DFT results

| crystal | space group | case | method | remark | result |
|---|---|---|---|---|---|
| Ni1 Pd1 Pt1 Si4 Ti1 | Pm | 2 + 2 superlattice | MACE-MPA-0 (machine-learned potential) | - | cell volume per atom 14.5 Å³/atom |
| Co1 Ni1 S1 Se1 | P-6m2 | 2 + 2 superlattice | GGA-PBE | - | theoretical density 6.754 g/cm³; average nearest-neighbor distance ⟨d_NN⟩ 2.390 Å; cell parameter a 3.517 Å; lattice parameter c 10.50 Å; average bond length from Ni to its 8 closest atoms 2.490 Å; average bond length from Co to its 8 closest atoms 2.450 Å |
| Ge1 Si1 W1 | I4mm | - | TPSS | - | calculated band gap 0.00 eV |
| Mn1 Ni2 Pd1 | I-4m2 | - | MACE-MPA-0 (machine-learned potential) | not the ground state | ΔH_f -0.09 eV per atom |